| formula | case | functional | remark | result |
|---|---|---|---|---|
| Cu<sub>2</sub>O(100) surface bearing 5.6 bridging OH groups per nm², representing the native oxide of copper | reaction Ru(PhEt)(Et-chd) → Ru(PhEt)* + Et-chd (Ru(PhEt)(Et-chd) = (1-ethyl-1,4-cyclohexadiene)(ethylbenzene)ruthenium), 1.43 nm² surface unit cell | rev-vdW-DF2//r2SCAN+rVV10 | r2SCAN+rVV10 missed its lab check on barriers; a higher saddle may lie on the way; a lower path may exist; crowded by its periodic images | energy barrier with respect to the adsorbed state 2.54 eV |
| a-Si<sub>3</sub>N<sub>4</sub> surface bearing 4.3 NH<sub>2</sub> groups and 4.3 NH groups per nm² | reaction N-H* + Ru(EtCp)(NC4H4) → N-Ru(EtCp)* + pyrrole (Ru(EtCp)(NC4H4) = (ethylcyclopentadienyl)(pyrrolyl)ruthenium) at a full inhibitor layer of acetic acid (bound by AcOH + NH2* → C2H3O2* + NH3; 4.3 per nm²), less one molecule per cell,, at a gas pressure of 10 Pa, in a 1.16 nm² simulation cell | transition-state theory on r2SCAN+rVV10 | not checked against measurements; its edge-sharing tetrahedra may be unusually reactive; one patch of a glass that a learned potential made; the slab has a lower form; with estimated vibrations | log10(net TOF / s⁻¹) at 150 °C, without competing reactions -20.3; log10(net TOF / s⁻¹) at 250 °C, without competing reactions -15.7; log10(net TOF / s⁻¹) at 350 °C, without competing reactions -12.6 |
| indium(III) arsenide (InAs) | Sn dopant on an As site | r2SCAN+rVV10 | - | shortest Sn–In bond length, q = 0 2.72 Å; Sn dopant offset from the lattice site at q = 0 0.04 Å |
| F-43m GaAs containing 6.9×10²⁰ cm⁻³ of Te_As defects (3.12% of As sites) | neutral dopants arranged periodically, fixed undoped r2SCAN cell, without spin-orbit interaction | TASK on r2SCAN geometries | not checked against measurements | dopant-induced VB edge shift (host-core reference) -0.057 eV; unfolded weight at the valence band edge E<sub>v</sub> 99 %; projection of the VBM state onto Te 2.8 %; doping-induced conduction band edge shift (aligned at the host cores) -0.047 eV; fraction of spectral weight preserved at the conduction band edge 97 %; percentage contribution of tellurium to the conduction band minimum (CBM) 0.6 % |
| F-43m SiGe containing 3.7×10²⁰ cm⁻³ of B_Ge defects (1.56% of Ge sites) | chemically ordered alloy, periodic neutral impurities, r2SCAN lattice of the undoped host, spin-orbit coupling neglected | LAK on r2SCAN geometries | not checked against measurements | E<sub>c</sub>(L) − E<sub>CBM</sub> in the undoped host 0.451 eV; change with doping in the height of the L valley above the conduction band edge -0.013 eV |
| bare Ru(0001) | C atom (in C4H4S; bonded to H, C and S, and to Ru of the surface) of reacted thiophene (rearranged), coverage 0.99 per nm² | RPBE ΔSCF on r2SCAN+rVV10 geometries | its lab check passed, but had no case like this; other products may be lower | binding energy E<sub>b</sub> of the carbon 1s level with respect to the Fermi energy after calibration to one experimental line 284.21 eV |
| elementary step CH<sub>2</sub>CHC(O)CHCHCHC* + O* → CH<sub>2</sub>CHC(O)CHCCHC* + OH* on Ni(111) | - | optB88-vdW//rev-vdW-DF2 | not checked against measurements; close to its periodic image, so may depend on the cell's size | reaction energy with each species adsorbed separately 0.44 eV |
| gaseous GaMe2(OMe) | name: methoxodimethylgallium | PBE0-D3(BJ)//ωB97X-D3(BJ) | not checked against measurements | ionisation energy (vertical) 9.40 eV; adiabatic ionisation energy 8.64 eV |